Calculated properties

compound; symmetry; case; functional; remark; result
iron trialuminide; P42/mnm; interstitial hydrogen; r2SCAN with HSE06 band edges; -; "(+/−) thermodynamic transition level above the valence band edge 0.50 eV; (+/−) thermodynamic transition level below the conduction band edge 0.16 eV"
Pb3Li14Rb2O14; Immm; substitutional nitrogen impurity at the oxygen site, Wyckoff 8l, (x, y, z) = (0, 0.19, 0.37), allowed chemical potentials minimizing the defect's ΔH_f; r2SCAN with HSE06 band edges; further charges may be stable; "E_form at the VBM (q = +3) 1.75 eV; E_form at the VBM (q = +2) 2.53 eV; E_form at the VBM (q = +1) 3.64 eV; E_form at the VBM (q = 0) 4.66 eV; E_form at the VBM (q = -1) 6.58 eV"
GaMgF5; C2221; magnesium on the gallium site; HSE; further charges may be stable; "(0/−) thermodynamic transition level above the valence band edge 1.46 eV; (0/−) thermodynamic transition level below the conduction band edge 6.88 eV"
Ba2Ag2CoO2Se2; I4/mmm; (001) surface, ending in half a plane of Se over Ba, from the bulk band edges; HSE; -; VBM depth below vacuum 5.14 eV
lisiguangite (PtCuBiS3); -; -; r²SCAN; -; "E above hull 0.0 meV/atom; cohesive energy (E_coh) 3.92 eV per atom; mass density 7.72 g/cc; heat of formation with spin-orbit effects included -0.419 eV per atom"
delafossite silver iron oxide; R-3m; (11-20) surface, outermost layer AgFeO2, subsurface AgFeO2; r2SCAN+U; -; Fe magnetic moment (topmost sites, within atomic spheres) 3.70 μB
Cu2ZnSiSe0.417S3.583; Pmn21; randomly substituted solid solution; r²SCAN; -; "mixing energy 2.9 meV/atom; mixing enthalpy interaction parameter 0.062 eV per shared site; mass density 4.19 g/cc; excess volume over the linear Vegard interpolation between end members 0.0 %"
Cd3Ag2P10; R3m; substitutional sulfur impurity at the phosphorus site, Wyckoff position 9b at (0.18, 0.82, 0.24), most favourable chemical potential limit for the defect; r2SCAN with HSE06 band edges; -; energy of defect formation with the Fermi level at the gap centre 1.30 eV
Zn3Te2Se; Cc; selenium on the zinc site, crystallographic site 4a located at 0.03, 0.42, 0.02; DD-RSH-CAM; further charges may be stable; "(2+/+) thermodynamic transition level above the valence band edge 0.20 eV; (2+/+) thermodynamic transition level below the conduction band edge 2.52 eV; (+/0) thermodynamic transition level above the valence band edge 0.55 eV; (+/0) thermodynamic transition level below the conduction band edge 2.17 eV; (0/2−) thermodynamic transition level above the valence band edge 1.56 eV; (0/2−) thermodynamic transition level below the conduction band edge 1.17 eV"
zinc-blende GaAs; F-43m; Au on Ga's site, in the growth that favours it most; r2SCAN with HSE06 band edges; -; "E_form at the VBM (q = 0) 1.42 eV; E_form at the VBM (q = -1) 1.87 eV; E_form at the VBM (q = -2) 2.79 eV"
HfSiO4; I41/amd; F on O's site next to N on O's site; HSE; "the host may rearrange around F_O–N_O(-2); the host may rearrange around F_O(-1)"; pair binding energy (Fermi level at the conduction band minimum, positive if bound) -0.19 eV
beta-Mn-type Al2Mo3C; -; isolated Cu impurity; r²SCAN; it replaces Al; "E_sol at the solubility limit -0.22 eV; volume change -2.0 Å³ per solute atom"